DFT results

We ran r2SCAN+rVV10 on 6H-CdI$_{2}$ (space group #164) and found that its bulk modulus is 19 GPa. As measured, CdI2 (phase not stated) has a bulk modulus of 17.4 GPa.
When TiMn$_{3}$CaSr$_{3}$O$_{12}$ (space group #28) is calculated with r2SCAN+U, the separation of the two highest valence bands in the VBM spin channel is 0.00 eV.
We ran r²SCAN on AuLaBaSi$_{3}$ (space group #69) and found that its Si–Si nearest-neighbor distance is 2.33 angstrom, its distance between the nearest gold and silicon atoms is 2.47 angstrom, its distance between the nearest lanthanum and silicon atoms is 3.25 angstrom and its distance between the nearest barium and gold atoms is 3.39 angstrom.
We ran r²SCAN on CaMg30ZnO32 (space group P4/mmm) and found that its splitting of the top two valence bands is 0.03 eV.
When Ba2Mg3GaSn4 (space group P-4m2) is calculated with r²SCAN, the Sn 5s electron count per atom (filled states) is 1.6, the occupied Sn 5s band centre relative to E$_{F}$ is -7.32 eV, the Sn 5p electron count per atom (filled states) is 3.7 and the occupied Sn 5p band centre relative to E$_{F}$ is -2.21 eV.
When CuTlRbCl$_{4}$ (space group #11) is calculated with r2SCAN+rVV10, the E_above_hull is 63 meV/atom, the cohesion energy is 3.11 eV atom⁻¹, the density ρ is 4.16 g cm⁻³ and the ΔH$_{f}$ (incl. SOC) is -1.293 eV atom⁻¹.
We ran r²SCAN on La2O2Te (space group P63/mmc) and found that its linear pressure coefficient of E$_{g}$ is 6.1 meV/GPa, its computed change in band gap per unit volumetric strain is -0.53 eV, its computed direct-gap volume deformation potential a$_{V}$ is -0.53 eV and its bulk modulus B is 85.8 GPa.
We ran r²SCAN on Pa$_{2}$CrCdO$_{8}$ (space group #82) and found that its mean atomic volume is 13 Å³/atom.